DFT results

Crystal  Space group  System  Functional  Remark  Electron affinity [eV]
SrZn2F6  P-31m  (11-20) surface, 10.6 Å film  BEEF-vdW  -  3.69
trihafnium tetranitride  R-3m  (11-20) surface, thickness t = 6.8 Å  HSE12  -  1.92
CsRbAuCl  R3m  (11-20) surface, thickness t = 14.4 Å  hybrid DFT (HSE06)  -  1.61
Mg2Cd3Te5  Imm2  (100) surface, thickness t = 6.9 Å  WC  -  3.35
Rb3TaSe2Po2  Fmm2  (110) surface, thickness t = 12.7 Å  DFT (r2SCAN)  -  3.12
CsBi2F7  Cmmm  (100) surface, thickness t = 3.6 Å  DFT (r2SCAN)  -  2.64
Ca2FeO3Br  P4/nmm  2D slab, 2 monolayers  HSE06+D3(BJ)  not the ground state; doubtful  4.39
strontium tellurate  -  thin (100)-oriented layer, around 8 Å in thickness  HISS  -  4.62
CsCdInP2  C2/m  (100) surface, thickness t = 6.8 Å  DFT-PBEsol  -  2.65
Ag2PbBr4  C2/m  (110) surface, thickness t = 12.7 Å  SG4  -  3.52
Cs4KH5  -  (11-20) film, about 9 Å thick (on the ordered crystal's own axes)  BEEF-vdW  -  1.54
LiAuS2  C2/m  (100) surface, 16.8 Å film  DFT-PBEsol  -  5.60
dicalcium stannate  Pbam  (100) surface, thickness t = 5.7 Å  hybrid DFT (HSE06)  -  3.39
Ga2AlB2P5  Cm  (010) surface, thickness t = 3.5 Å  DFT (r2SCAN)  -  3.91
α-copper divanadate  -  (010) surface, thickness t = 15.2 Å  HISS  not the ground state  4.94
KLi2SbSe4  I-42m  (100) surface, thickness t = 10.5 Å  DFT-PBEsol  -  4.39
LaZnPO  P4/nmm  (101) surface, thickness t = 10.9 Å  HSEsol+SOC  -  1.37
CdZn2Se2Te  P3m1  (11-20) surface, thickness t = 4.2 Å  HISS+SOC  -  3.10
Cu2TeSe3  Cc  (010) surface, thickness t = 17.1 Å  DFT-PBEsol  -  4.39
Cs2HfCl4Br2  C2/m  (100) surface, thickness t = 6.4 Å  hybrid DFT (HSE06)  -  1.78
Sr2Sc2O5  C2/m  (010) surface, thickness t = 8.2 Å  hybrid DFT (HSE06)  -  1.12
tantalum(IV) oxide  P2_1/c  (001) surface, thickness t = 5.1 Å  DFT (r2SCAN)  -  3.79
Tl2PdClBr3  Amm2  (010) surface, 20.2 Å film  mBEEF  -  4.04
CsCdAs  P4/nmm  (100) surface, thickness t = 6.9 Å  r²SCAN+rVV10  -  2.53
LaNiSb  P63/mmc  (11-20) surface, 6.5 Å film  hybrid DFT (HSE06)  doubtful: this k-mesh is coarse for a metal  3.47
Mg2ZnS2Se  Cmc21  (100) surface, 6.0 Å film  HISS  -  2.49
Sr5N2Se2  C2/m  (110) surface, 9.2 Å film  DFT-PBEsol  -  2.84
CdZn2S2Se  R3m  (11-20) surface, thickness t = 3.9 Å  DFT (r2SCAN)  -  3.33
Fr4TlBr5  I4  (100) surface, thickness t = 11.3 Å  hybrid DFT (HSE06)  -  1.11
FeBi2F8  C2/m  (110) surface, thickness t = 11.5 Å  hybrid DFT (HSE06)  -  2.50
Cs2RuO2Cl4  I4/mmm  (100) surface, thickness t = 3.6 Å  hybrid DFT (HSE06)  -  4.14
AcOH  F-43m  (110) surface, thickness t = 8.3 Å  hybrid DFT (HSE06)  -  0.81